Simulation summary

We ran r2SCAN meta-GGA on tetragonal PbMgO2 (space group P4mm, No. 99) and found that its mean electron effective mass is 0.41 m_e.

We ran GGA-PBEsol on orthorhombic ordered Cd0.8Hg0.2Se (space group Imm2, No. 44) and found that its density is 6.139 g/cm³, its mean distance to the nearest neighbour is 2.636 Å, its lattice constant a is 4.313 Å, its lattice constant b is 21.54 Å, its lattice constant c is 6.087 Å and its mean distance from the Se site to its 4 nearest neighbours is 2.638 Å.